Simulation summary

Compound, System, Theory, Remark, Result
amorphous Si3N4 with 4.3 NH2 and 4.3 NH per nm², "HfCl4 adsorbed on a full inhibitor layer of dichlorodimethylsilane (bound by SiMe2Cl2 + H* → SiC2H6Cl* + HCl; 2.6 per nm²), 1.16 nm² cell, gas at 10 Pa", transition-state theory on ωB97M-V//r2SCAN+rVV10, not checked against measurements; one patch of a glass that a learned potential made; the slab has a lower form; with estimated vibrations, "log10 of the fractional coverage of physisorbed or chemisorbed intact molecules in equilibrium with the gas at 250 °C, not counting reactions -7.7"
a-HfO2 with an OH site density of 6.7 sites/nm², "MoO2Cl2 adsorbed on a full inhibitor layer of 3-hexyne (bound by hexyne + H* → C6H11*; 2.5 per nm²), surface cell area 1.19 nm², p = 10 Pa", transition-state theory on rev-vdW-DF2//r2SCAN+rVV10, not checked against measurements; one patch of a glass that a learned potential made; with estimated vibrations, "log10 of the fractional coverage of physisorbed or chemisorbed intact molecules in equilibrium with the gas at 400 °C, not counting reactions -11.0"
bare Cu(111), "MoO2Cl2 adsorbed on a full inhibitor layer of butanethiol (bound by BuSH → C4H9S* + ½ H2; 6.1 per nm²), 1.48 nm² cell, gas at 10 Pa", transition-state theory on optB88-vdW//r2SCAN+rVV10, not checked against measurements; with estimated vibrations, "log10 of the fractional coverage of physisorbed or chemisorbed intact molecules in equilibrium with the gas at 400 °C, not counting reactions -8.5"
bare (110) face of molybdenum, "MoO2Cl2 adsorbed on a full inhibitor layer of pyrrole (bound by pyrrole → C4H4N* + ½ H2; 4.6 per nm²), surface cell area 1.54 nm², p = 10 Pa", transition-state theory on rev-vdW-DF2//r2SCAN+rVV10, "not checked against measurements; the adsorbed precursor is ionized, so this holds only at about one per cell; with estimated vibrations", "log10 of the fractional coverage of physisorbed or chemisorbed intact molecules in equilibrium with the gas at 400 °C, not counting reactions -8.2"
a-SiO2 with an OH site density of 4.1 sites/nm², "tricarbonyl(trimethylenemethane)ruthenium adsorbed on a full inhibitor layer of 1,2,4-triazole (bound by triazole + OH* → C2H2N3* + H2O; 3.4 per nm²), surface cell area 1.45 nm², p = 10 Pa", transition-state theory on optB88-vdW//r2SCAN+rVV10, not checked against measurements; one patch of a glass that a learned potential made; the slab has a lower form; with estimated vibrations, "log10 of the fractional coverage of physisorbed or chemisorbed intact molecules in equilibrium with the gas at 250 °C, not counting reactions -7.1"
"bare Ge(100), with buckled dimers (p(2×2))", "methylsilane adsorbed, 1.28 nm² cell, gas at 10 Pa", transition-state theory on rev-vdW-DF2//r2SCAN+rVV10, this method missed its lab check on desorption, "log10 of the fractional coverage of physisorbed or chemisorbed intact molecules in equilibrium with the gas at 250 °C, not counting reactions -7.8"
bare (0001) face of ruthenium, "dichlorobis(cyclopentadienyl)hafnium adsorbed on a full inhibitor layer of butanethiol (bound by BuSH → C4H9S* + ½ H2; 5.7 per nm²), surface cell area 1.57 nm², p = 10 Pa", transition-state theory on rev-vdW-DF2//r2SCAN+rVV10, not checked against measurements; with estimated vibrations, "log10 of the fractional coverage of physisorbed or chemisorbed intact molecules in equilibrium with the gas at 250 °C, not counting reactions -9.8"
bare (110) face of tungsten, "tetrakis(dimethylamido)hafnium adsorbed on a full inhibitor layer of butylamine (bound by BuNH2 → C4H10N* + ½ H2; 6.1 per nm²), surface cell area 1.48 nm², p = 10 Pa", transition-state theory on optB88-vdW//r2SCAN+rVV10, not checked against measurements; with estimated vibrations, "log10 of the fractional coverage of physisorbed or chemisorbed intact molecules in equilibrium with the gas at 250 °C, not counting reactions -8.6"
a-Al2O3 with an OH site density of 7.2 sites/nm², "dimethylbis(methylcyclopentadienyl)hafnium adsorbed, surface cell area 2.22 nm², p = 10 Pa", transition-state theory on r2SCAN+rVV10, not checked against measurements; includes a surface proton's move; one patch of a glass that a learned potential made; the slab has a lower form, "log10 of the fractional coverage of physisorbed or chemisorbed intact molecules in equilibrium with the gas at 250 °C, not counting reactions -4.8"
bare TiN(100) slab, "MoF6 adsorbed on a full inhibitor layer of butanethiol (bound by BuSH → C4H9S* + ½ H2; 5.6 per nm²), less one molecule per cell,, surface cell area 1.78 nm², p = 10 Pa", transition-state theory on rev-vdW-DF2//r2SCAN+rVV10, "not checked against measurements; it binds more strongly between the inhibitors; the adsorbed precursor is ionized, so this holds only at about one per cell; the reference layer relaxed to a lower form; with estimated vibrations", "log10 of the fractional coverage of physisorbed or chemisorbed intact molecules in equilibrium with the gas at 400 °C, not counting reactions -5.5"
"hydroxylated monoclinic ZrO2(-111), with 4.5 bridging OH per nm²", "MoO2Cl2 adsorbed on a full inhibitor layer of ethanol (bound by EtOH + OH* → C2H5O* + H2O; 4.5 per nm²), less one molecule per cell,, 1.33 nm² cell, gas at 10 Pa", transition-state theory on rev-vdW-DF2//r2SCAN+rVV10, not checked against measurements; with estimated vibrations, "log10 of the fractional coverage of physisorbed or chemisorbed intact molecules in equilibrium with the gas at 400 °C, not counting reactions -2.4"
"amorphous Ta2O5 with 4.7 OH per nm², carrying the product of O-H* + Ru(dmbd)(CO)3 → O-Ru(CO)3(dmbd·H)*", "H2 adsorbed, surface cell area 1.27 nm², p = 10 Pa", transition-state theory on rev-vdW-DF2//r2SCAN+rVV10, not checked against measurements; one patch of a glass that a learned potential made; the precursor's own reaction is doubtful; the slab has a lower form, "log10 of the fractional coverage of physisorbed or chemisorbed intact molecules in equilibrium with the gas at 250 °C, not counting reactions -7.2"
Cl-terminated Si0.5Ge0.5(100)-(2×1) (one Cl per dimer atom), "BCl3 adsorbed, surface cell area 1.22 nm², p = 10 Pa", transition-state theory on rev-vdW-DF2//r2SCAN+rVV10, not checked against measurements; one random arrangement of the alloy, "log10 of the fractional coverage of physisorbed or chemisorbed intact molecules in equilibrium with the gas at 250 °C, not counting reactions -9.8"
"Cu2O(100) surface bearing 5.6 bridging OH groups per nm², representing the native oxide of copper", "bis(cyclopentadienyl)dimethylhafnium adsorbed, surface cell area 1.43 nm², p = 10 Pa", transition-state theory on optB88-vdW//r2SCAN+rVV10, not checked against measurements, "log10 of the fractional coverage of physisorbed or chemisorbed intact molecules in equilibrium with the gas at 250 °C, not counting reactions -4.8"